Simulation summary

When an O atom (bonded to 3 In and 1 Ga; 3.08 Å from the defect) at interstitial H (charge +1; as a hydroxyl; nearest metals In at 2.6 Å, In at 2.7 Å, In at 2.8 Å, In at 2.9 Å and In at 3.0 Å) in amorphous In-Ga oxide (In:Ga = 3:1) is calculated with LAK on r²SCAN geometries (remark: such values missed their lab check; a learned potential made the glass; includes a lasting rearrangement of the glass), the ¹⁷O quadrupolar coupling constant C_Q is -1.15 MHz.
We ran transition-state theory on r²SCAN+rVV10 on the reaction SiH4 → SiH3* + H* on dried a-SiO₂ with strained, exposed Si sites and 1.4 free OH/nm² (lateral cell area 1.45 nm², under 10 Pa of gas) (remark: this method missed its lab check on sticking probabilities; one patch of a glass that a learned potential made; the product can fall back, so it assumes a further step that takes 1 s; the slab has a lower form; with estimated vibrations) and found that its log10 of the site-normalised net rate (s⁻¹) at 150 °C, parallel reactions not considered is -0.3, its log10 of the site-normalised net rate (s⁻¹) at 250 °C, parallel reactions not considered is 0.0, its log10 of the site-normalised net rate (s⁻¹) at 350 °C, parallel reactions not considered is -0.8 and its log10 of the site-normalised net rate (s⁻¹) at 450 °C, parallel reactions not considered is -2.3.
We ran r²SCAN+rVV10 on initially bare (110)-oriented rutile TiO₂ after replacement of 7.8 × 10¹⁴ O atoms/cm² with 2 F per atom removed (in-plane supercell area: 1.15 nm2) (remark: a rebuilt layer, which a real surface needn't reach; sensitive to the slab's thickness) and found that its E_HOMO of the slab's top half (vs. vacuum level) is -9.08 eV and its LUMO level of the upper half of the slab relative to vacuum is -6.46 eV.
When a Na-on-Ga substitution in beta-gallia in #12 (at the 4i position with 6 O nearest neighbours at 1.99 Å on average) is calculated with hybrid DFT (HSE06), the zero-phonon line for electron capture in charge state -1 is 2.78 eV, the E_rel (e⁻ capture at q = -1) is 1.23 eV, the average phonon energy for electron capture in charge state -1 is 54 meV, the S (Huang–Rhys, lower bound) for e⁻ capture at q = -1 is 23.0, the classical activation energy for non-radiative electron capture by a centre of charge -1 is 0.49 eV and the PL peak position for radiative electron capture by the -1 charge state is 1.55 eV.